compound & symmetry & case & functional & remark & result \\
\hline
Al3 Mg3 Rh1 Si2 & P6̄2m & (101̄0) slab, 5.8 Å film & PBEsol & - & electronic density of states near the Fermi level (within about 0.2 eV) 0.508 states/eV per atom \\
half-Heusler ZrNiBi & - & - & PBEsol & - & average volume per atom 19.8 Å3/atom \\
As4 Ga4 In3 P3 & R3m & Cd_{In} center (next to 4 As), 1 in 9 & PBEsol & doubtful: it relaxed to a cell whose proportions differ from the given one's by over 8% & substitution energy 0.57 eV \\
TiCoP & Pnma & (010) surface, 5.3 Å film & r2SCAN+rVV10 & - & specific surface energy 3.06 J/m² \\
Cd1 Hg2 Te4 Zn1 & P4̄2m & In_{Zn} center, 1 in 4 & MACE-MPA-0 (machine-learned potential) & - & substitution energy 0.47 eV \\
Ba5 In1 Pt2 & Fmmm & neutral V_{Ba} center (14-fold site), 32-atom cell & PBEsol & - & electronic density of states near the Fermi level (within about 0.4 eV) 0.738 states/eV per atom \\
C2 Hf2 Ti1 & C2/m & (010) slab, 9.2 Å film & r2SCAN+SOC & - & electronic density of states near the Fermi level (within about 0.2 eV) 0.328 states/eV per atom \\
MoSeTe & P63mc & neutral Se vacancy, 24-atom cell, from the pure elements & MACE-MPA-0 (machine-learned potential) & doubtful: it includes the strain energy of another functional's geometry & defect formation enthalpy ΔHf 2.76 eV \\
InGaB2N4 & I-42m & neutral N vacancy, 32-atom cell & r2SCAN & doubtful: the result may have an error that comes from the set-up or the analysis & average outward movement of the atoms coordinating the defect site 0.306 Å \\
As1 In2 Sb1 & Pm & P_{Sb} center (site 3 of 3), 1 in 6 & PBEsol & - & substitution energy -0.24 eV \\
In3GaPSb3 & R3m & (11-20) surface, 6.6 Å film & HSE06 & - & calculated direct gap Eg,dir 1.086 eV \\
ZrS & P4/nmm & Li substituting for Zr, 25% Li & HSE12s & - & electronic density of states near the Fermi level (within about 0.4 eV) 0.304 states/eV per atom \\